First-principles data

- Mg2Cd2TeSe3 (space group C2), temperature: 300: Boltzmann equation in r2SCAN mean lattice thermal conductivity at 300 K by the Boltzmann equation in r2SCAN 5.00 W/(m K), lattice thermal conductivity in its worst direction at 300 K by the Boltzmann equation in r2SCAN 4.77 W/(m K), ratio of the best direction's lattice thermal conductivity to the worst's at 300 K by the Boltzmann equation in r2SCAN 1.09, mean width of the phonons, as a share of their frequency, at 300 K by the Boltzmann equation in r2SCAN 1.20 %, share of the lattice thermal conductivity that is tunnelling between modes at 300 K by the Boltzmann equation in r2SCAN 1.00 %
- GaNiZr (space group P$\bar{6}$2c, hexagonal), temperature: 300: Boltzmann equation in r2SCAN (remark: without scattering by electrons; metallic, and in good metals electrons carry most of the heat; the lattice part leaves out scattering by electrons, so may be too high) mean lattice thermal conductivity at 300 K by the Boltzmann equation in r2SCAN 5.16 W/(m K), lattice thermal conductivity in its worst direction at 300 K by the Boltzmann equation in r2SCAN 4.96 W/(m K), ratio of the best direction's lattice thermal conductivity to the worst's at 300 K by the Boltzmann equation in r2SCAN 1.12
- Co$_{2}$Zr$_{8}$N (space group C2/m, monoclinic), temperature: 300: Boltzmann equation in r2SCAN (remark: without scattering by electrons; metallic, and in good metals electrons carry most of the heat; the lattice part leaves out scattering by electrons, so may be too high) mean lattice thermal conductivity at 300 K by the Boltzmann equation in r2SCAN 5.73 W/(m K), lattice thermal conductivity in its worst direction at 300 K by the Boltzmann equation in r2SCAN 4.08 W/(m K), ratio of the best direction's lattice thermal conductivity to the worst's at 300 K by the Boltzmann equation in r2SCAN 1.94
- InAuZr (space group F$\bar{4}$3m, cubic), temperature: 300: Boltzmann equation in r2SCAN mean lattice thermal conductivity at 300 K by the Boltzmann equation in r2SCAN 12.75 W/(m K), lattice thermal conductivity in its worst direction at 300 K by the Boltzmann equation in r2SCAN 12.75 W/(m K), ratio of the best direction's lattice thermal conductivity to the worst's at 300 K by the Boltzmann equation in r2SCAN 1.00, mean width of the phonons, as a share of their frequency, at 300 K by the Boltzmann equation in r2SCAN 0.53 %, share of the lattice thermal conductivity that is tunnelling between modes at 300 K by the Boltzmann equation in r2SCAN 0.49 %